Ga₄As₃Sb (No. 8) was studied in DFT (PBEsol), where its separation of the closest pair of atoms equals 2.453 Å.
Within r2SCAN+rVV10, a 2D form of stibnite diantimony trisulfide (No. 62) (number of layers: 1) is found to have an E_vac − E_VBM of 5.63 eV.
Within DFT-LDA, a (110)-oriented FeCu₃ surface (No. 123) (film thickness 7.2 Å) is found to have a density of states N(E) averaged over approximately EF ± 0.2 eV of 0.625 states/eV per atom, an electron spin polarization in an energy window around EF of -54.80 % and a largest atomic spin magnetic moment of 2.715 μ_B.
Within DFT (PBE), a (001)-oriented ZrTi₂N₃ surface (No. 71) (film thickness 13.9 Å) is found to have a work function φ of 3.33 eV.